According to DFT-r2SCAN, AlAs [F-43m] (constant hydrostatic P = 4 GPa, tension ∥ [100], other σ<sub>ij</sub> relaxed, σ and ε referenced to the state under P alone) (remark: past the first instability in r2SCAN) has a d<sub>min</sub>(Al–As) at peak stress (neighbor pairs of the unstrained lattice) of 2.61 Å and a maximum Al–As bond length at peak stress (bonds as defined in the unstrained crystal) of 2.61 Å.